First-principles data

[DFT-HSE06] BaSnS₃ [Pnma], F replacing S (F_S), 4c site (0.21, 0.25, 0.79) (remark: further charges may be stable): transition level ε(1-/1+) measured from the VBM = 1.56 eV, transition level ε(1-/1+) measured down from the CBM = 0.13 eV
[DFT-HSE06] HfSiO₄ [I4₁/amd], antisite Hf on the Si sublattice (Hf_Si): transition level ε(2-/0) measured from the VBM = 6.56 eV, transition level ε(2-/0) measured down from the CBM = 0.68 eV, transition level ε(4-/2-) measured from the VBM = 7.18 eV, transition level ε(4-/2-) measured down from the CBM = 0.06 eV
[r²SCAN with HSE06 band edges] Sr₃ZnPtO₆ [R3̄c], O vacancy defect (Vac_O) (remark: further charges may be stable): transition level ε(1+/2+) measured from the VBM = 0.39 eV, transition level ε(1+/2+) measured down from the CBM = 4.01 eV, transition level ε(0/1+) measured from the VBM = 1.34 eV, transition level ε(0/1+) measured down from the CBM = 3.05 eV
[DFT-HSE06] BaBiSe2F [P4/nmm], F vacancy (remark: By its imaginary polar vibration the perfect crystal would distort at 0 K, and these numbers are for the undistorted form): transition level ε(0/1+) measured from the VBM = 1.05 eV, transition level ε(0/1+) measured down from the CBM = 0.00 eV